When ordered MgS0.125Se0.875 (P3m1) (-4.5% biaxial strain parallel to (0001), zero out-of-plane strain) is calculated with SCAN+rVV10, the computed E_gap is 3.57 eV.
When RhCo2 (Fd-3m) is calculated with PBEsol+DMFT, the computed E_gap is 0.00 eV.
We ran SCAN on KCdCrBr6 (P312) (+0.5% equibiaxial strain in (0001)) and found that its computed E_gap is 2.50 eV.
We ran HSE06 on PtSnSe3 (C2/m) ([100], [010] shear strain component = +3.6%) and found that its computed E_gap is 1.57 eV.
When PdSnTeSe3 (P2_1) (+2% strain along [010], no Poisson relaxation) is calculated with rev-vdW-DF2 (remark: doubtful: the gap is so narrow that the bands may be crossed or inverted), the computed E_gap is 0.13 eV.
We ran WC on Pb3SeTe2 (I4/mmm) (at a pressure of 3 GPa) (remark: doubtful: the gap is so narrow that the bands may be crossed or inverted) and found that its computed E_gap is 0.06 eV.
When C6H6In2F2O4 (P-1) is calculated with HSE06+D3, the computed E_gap is 4.49 eV.
We ran PBEsol+D3 on Cs3H2F (I4/mmm) and found that its computed E_gap is 2.38 eV.
We ran PBEsol+DMFT on TaNb2WC4 (R-3m) (R-3m ordering, 40% unlike pairs) and found that its computed E_gap is 0.00 eV.
We ran RS-DDH on Cs2InF5 (P4/mmm) (-1.5% biaxial strain in the (001) plane) and found that its computed E_gap is 9.78 eV.
We ran PBE0 on ordered In0.75Al0.25Sb0.25P0.5As0.25 (Ima2) (-2% equibiaxial strain in (001)) and found that its computed E_gap is 1.37 eV.
We ran HSE06+D3 on LiH3NCl (P2_1) and found that its computed E_gap is 6.58 eV.
When LaYAl2O6 (Imm2) (+1.6% uniaxial deformation along [100]) is calculated with WC, the computed E_gap is 3.93 eV.
We ran r2SCAN+D3(BJ) on ordered Sb2SSe1.5Te0.5 (Pm) (lattice parameters set to In4S2Se3Te values) and found that its computed E_gap is 0.31 eV.
We ran HSE06 on SrAgAs (P6_3/mmc) and found that its computed E_gap is 0.33 eV.
We ran r2SCAN on Y5Mo2O12 (C2/m) and found that its computed E_gap is 0.39 eV.